DFT results

Al4MoNb3 (P-1, triclinic) by DFT (PBEsol) → volume 16 Å³/atom